Calculated properties

CuHg2InSe4 [Cm], neutral Cu vacancy, 32-atom cell, from the pure elements
functional: r2SCAN
formation energy: 0.67 eV

Cu2 Ta3 [I4/mmm], point defect V_Cu[0], 25-atom cell, Cu-rich
functional: r2SCAN
formation energy: 1.60 eV

K2RuF2Cl4 [C2/m], neutral H interstitial, 36-atom cell, from the pure elements
functional: MACE-MPA-0+D3(BJ) (machine-learned potential)
formation energy: 2.00 eV

Ge4 Si1 Sn7 [P3m1], point defect Ge_i[0], 36-atom cell, from the pure elements
functional: LDA
remark: doubtful: it includes the strain energy of another functional's geometry
formation energy: 1.62 eV